Calculated properties

Compound & Space group & Method & Hole conductivity effective mass (directional harmonic mean) [m0] \\
\hline
CaPbTeO$_{6}$ & No. 149 & DFT (LDA) & 3.883 \\